1. a-InGaZnO₄ (cooling rate 3 K/ps), In atom (bonded to 5 O at 2.06 to 2.26 Å) (the higher in coupling of 2 such), defect-free, quenched sample 1: r²SCAN (remark: such values missed their lab check, which had only other elements; a learned potential made the glass) quadrupole coupling C_Q of ¹¹⁵In 340 MHz, field-gradient asymmetry η 0.05
2. 4H-carborundum, Al_Si-B_Si complex, 4H polytype, charge 0, Cs symmetry, atom: the defect's B, with 3 C as neighbours: r²SCAN (remark: the structure may be metastable in r2SCAN) on-site force constant (stiffest axis, with all other atoms held) 24.0 eV/Å², on-site force constant (middle axis, with all other atoms held) 19.3 eV/Å², on-site force constant (softest axis, with all other atoms held) 8.76 eV/Å²